Compound, System, Theory, Remark, Result
gaseous Hf(NH2)2⁻, "doublet, anion of: diamidohafnium", ωB97X-D3(BJ), more diffuse functions might bind the anion more, stockholder (Hirshfeld) charge on Hf -0.32 e; partial charge carried by each NH₂ moiety in the Hirshfeld scheme -0.34 e; net Hirshfeld spin population at the Hf site 0.99; Hirshfeld spin population of each amido (NH₂) group 0.00
gaseous Hf(CH2tBu)Cl3, name: trichloro(neopentyl)hafnium, ωB97X-D3(BJ), -, stockholder (Hirshfeld) charge on Hf 0.66 e; Hirshfeld charge on the neopentyl ligand -0.10 e; Hirshfeld charge on each Cl atom -0.19 e
gaseous HfClBr3, name: tribromochlorohafnium, ωB97X-D3(BJ), -, stockholder (Hirshfeld) charge on Hf 0.56 e; stockholder (Hirshfeld) charge on Cl -0.16 e; Hirshfeld charge on each Br atom -0.13 e
gaseous HfI(NMe2)⁺, "doublet, cation of: (dimethylamido)iodohafnium", ωB97X-D3(BJ), -, stockholder (Hirshfeld) charge on Hf 0.85 e; stockholder (Hirshfeld) charge on I 0.04 e; Hirshfeld partial charge of the N(CH3)2 ligand 0.11 e; net Hirshfeld spin population at the Hf site 0.96; net Hirshfeld spin population at the I site 0.03; Hirshfeld spin population of the NMe2 group 0.02
gaseous Hf(OMe)3⁺, "singlet, cation of: trimethoxohafnium", ωB97X-D3(BJ), -, stockholder (Hirshfeld) charge on Hf 1.24 e; Hirshfeld q(OMe) per ligand -0.08 e
gaseous HfBr, name: hafnium monobromide, ωB97X-D3(BJ), -, stockholder (Hirshfeld) charge on Hf 0.18 e; stockholder (Hirshfeld) charge on Br -0.18 e; net Hirshfeld spin population at the Hf site 1.00; net Hirshfeld spin population at the Br site 0.00
gaseous HfF4(thf)⁻, "doublet, anion of: tetrafluoro(tetrahydrofuran)hafnium", ωB97X-D3(BJ), the ion is at best metastable, stockholder (Hirshfeld) charge on Hf 0.35 e; minimum Hirshfeld charge on a single F atom -0.36 e; highest q_Hirshfeld among the F atoms -0.34 e; Hirshfeld charge on the tetrahydrofuran ligand 0.03 e; net Hirshfeld spin population at the Hf site 0.93; integrated spin density on each F atom (Hirshfeld partitioning) 0.01
gaseous Hf(NMe2)(OMe)⁺, "doublet, cation of: (dimethylamido)(methoxo)hafnium", ωB97X-D3(BJ), -, stockholder (Hirshfeld) charge on Hf 0.95 e; Hirshfeld partial charge of the N(CH3)2 ligand 0.09 e; sum of Hirshfeld atomic charges over the OCH3 ligand -0.04 e; net Hirshfeld spin population at the Hf site 0.97; Hirshfeld spin population of the NMe2 group 0.02; sum of Hirshfeld atomic spin populations over the methoxo ligand 0.01
gaseous HfCp2(OH)⁺, "singlet, cation of: bis(cyclopentadienyl)(hydroxo)hafnium", ωB97X-D3(BJ), -, stockholder (Hirshfeld) charge on Hf 0.78 e; Hirshfeld charge per Cp ligand 0.19 e; Hirshfeld charge on the OH ligand -0.16 e
gaseous HfCl2(NMe2)⁻, "singlet, anion of: dichloro(dimethylamido)hafnium", ωB97X-D3(BJ), -, stockholder (Hirshfeld) charge on Hf 0.04 e; Hirshfeld charge on each Cl atom -0.35 e; Hirshfeld partial charge of the N(CH3)2 ligand -0.33 e
gaseous Hf(NMe2)2(OiPr)⁺, "singlet, cation of: bis(dimethylamido)(isopropoxo)hafnium", ωB97X-D3(BJ), -, stockholder (Hirshfeld) charge on Hf 1.01 e; minimum Hirshfeld fragment charge q(NMe₂) of one dimethylamido ligand 0.00 e; highest charge on one dimethylamino ligand from Hirshfeld population analysis 0.05 e; Hirshfeld partial charge of the isopropoxo ligand -0.06 e
gaseous HfMe(NMe2), name: (dimethylamido)(methyl)hafnium, ωB97X-D3(BJ), -, stockholder (Hirshfeld) charge on Hf 0.35 e; net Hirshfeld charge on the Me ligand -0.22 e; Hirshfeld partial charge of the N(CH3)2 ligand -0.13 e
gaseous HfCl4(SMe2)⁺, "doublet, cation of: tetrachloro(dimethyl sulfide)hafnium", ωB97X-D3(BJ), -, stockholder (Hirshfeld) charge on Hf 0.67 e; minimum Hirshfeld charge on a single Cl atom -0.14 e; highest q_Hirshfeld among the Cl atoms -0.10 e; Hirshfeld charge on the dimethyl sulfide ligand 0.82 e; net Hirshfeld spin population at the Hf site 0.01; min. Hirshfeld spin on one Cl atom 0.00
gaseous Hf(MeCp)Me⁻, "doublet, anion of: methyl(methylcyclopentadienyl)hafnium", ωB97X-D3(BJ), -, stockholder (Hirshfeld) charge on Hf 0.02 e; net Hirshfeld charge on the C₅H₄Me ligand -0.58 e; net Hirshfeld charge on the Me ligand -0.44 e; net Hirshfeld spin population at the Hf site 0.77; Hirshfeld-partitioned spin population of the methylcyclopentadienide ligand 0.23; integrated Hirshfeld spin density on the methyl group 0.00
gaseous HfCpF3⁻, "doublet, anion of: (cyclopentadienyl)trifluorohafnium", ωB97X-D3(BJ), the ion is at best metastable, stockholder (Hirshfeld) charge on Hf 0.47 e; Cp ligand charge (Hirshfeld) -0.39 e; minimum Hirshfeld charge on a single F atom -0.37 e; highest q_Hirshfeld among the F atoms -0.36 e; net Hirshfeld spin population at the Hf site 0.75; Hirshfeld spin on Cp 0.18
gaseous HfF3(NH2)⁻, "doublet, anion of: amidotrifluorohafnium", ωB97X-D3(BJ), -, stockholder (Hirshfeld) charge on Hf 0.37 e; Hirshfeld charge on each F atom -0.36 e; net charge on the amido ligand from Hirshfeld population analysis -0.29 e; net Hirshfeld spin population at the Hf site 0.92; min. Hirshfeld spin on one F atom 0.01; highest Hirshfeld atomic spin density on any F atom 0.02